With r²SCAN+rVV10, we obtain for tetragonal Zn6O5F2 (space group I-4m2, no. 119) (remark: no self-trapped carrier was found) a hole self-trapping energy of 0.00 eV.